First-principles data

monoclinic NbOCl₃ (C2/c, #15); r²SCAN+rVV10; formation energy -1.9 eV per atom; vs measured: NbOCl3 (P42/mnm): formation enthalpy -879.5 kJ/mol (298 K)
orthorhombic Mg₃(BO₃)₂ (Pnnm, #58); r²SCAN+U, scaled to measurement; Mn²⁺ emission energy (r2SCAN+U) 1.82 eV
orthorhombic ScHfO₂Br₂ (Pmm2, #25); HSE06+D3; net magnetization 0.0 μ_B/atom
trigonal RbTa(AsO₄)₂ (P3̄, #147); r2SCAN; computed band gap Eg 4.1 eV